crystal; system; functional; result
aqueous [Ni(C2H3N)(H2O)5]²⁺; "octahedral, triplet, ligand bound by 1 N; ligand, in any protonation state: acetonitrile"; ωB97M-V/SMD//B3LYP-D4 with no outer waters; "Ni IAO atomic charge 1.41 e; intrinsic atomic orbital charge on the acetonitrile ligand 0.11 e; average intrinsic atomic orbital (IAO) charge per coordinated water molecule 0.10 e; highest IAO charge on any H atom 0.436 e; Ni spin population 1.78"
[NiF2(H2O)4]⁺ cation in water; octahedral, spin multiplicity 2; ωB97M-V/SMD//B3LYP-D4 with no outer waters; "Ni IAO atomic charge 1.67 e; mean partial charge per fluorine ligand in the intrinsic atomic orbital basis -0.65 e; average intrinsic atomic orbital (IAO) charge per coordinated water molecule 0.15 e; highest IAO charge on any H atom 0.444 e; Ni spin population 0.91"
[Ni(CH2N5)(H2O)5]⁺ cation in water; "octahedral, triplet, ligand bound by 1 ring N; ligand, in any protonation state: 5-aminotetrazolate"; ωB97M-V/SMD//B3LYP-D4 with no outer waters; "Ni IAO atomic charge 1.38 e; intrinsic atomic orbital charge on the 5-aminotetrazolate ligand -0.73 e; average intrinsic atomic orbital (IAO) charge per coordinated water molecule 0.07 e; highest IAO charge on any H atom 0.434 e; Ni spin population 1.77"
Ni(NH3)2(H2O)4²⁺ (aq); octahedrally coordinated, triplet spin state; ωB97M-V/SMD//B3LYP-D4 with no outer waters; "Ni IAO atomic charge 1.37 e; avg. IAO charge per bound NH3 0.14 e; average intrinsic atomic orbital (IAO) charge per coordinated water molecule 0.09 e; highest IAO charge on any H atom 0.432 e; Ni spin population 1.75"
[Ni(C3H2O4)(OH)(H2O)3]⁻ in aqueous solution; "octahedral, triplet, ligand bound by 2 carboxyl O; ligand, in any protonation state: malonate"; ωB97M-V/SMD//B3LYP-D4 with no outer waters; "Ni IAO atomic charge 1.37 e; intrinsic atomic orbital charge on the malonate ligand -1.75 e; IAO charge on the hydroxide ligand -0.76 e; average intrinsic atomic orbital (IAO) charge per coordinated water molecule 0.05 e; highest IAO charge on any H atom 0.428 e; Ni spin population 1.77"